Computed values

Formula; Symmetry; Functional; Remark; Result
ordered YPtP0.5Sb0.5; R3m; GGA-PBE; doubtful: the cell is unstable against strain in DFT; "stiffness matrix element C11 116.5 GPa; stiffness matrix element C12 111.2 GPa; stiffness matrix element C13 73.70 GPa; stiffness matrix element C33 165.2 GPa; stiffness matrix element C44 -19.40 GPa"
PdPt2Ni9; Cmmm; PET-OMat-S (machine-learned potential); -; volume 12.1 Å³ per atom